Computed values

Formula & Symmetry & Method & Remark & Result \\
\hline
Cd3SnS2Se2 & P3m1 & PBE & without LO-TO splitting & highest optical phonon frequency at Γ 254 cm-1 \\
HfTiSi2 & Pmc21 & PBE & - & lattice parameter along the a axis 3.719 Å; b-axis length 5.145 Å; c 6.754 Å; crystallographic density D_x 7.260 g/cc; mean NN distance 2.539 Å; shortest Ti–X distance (X in the first shell) 2.654 Å \\
InAl2As3 & P3m1 & PBEsol & - & volume 24.6 Å^3/atom \\
Hf2ZrTiN4 & P2/m & PET-OMat-S (machine-learned potential) & without LO-TO splitting & highest optical phonon frequency at Γ 562 cm-1 \\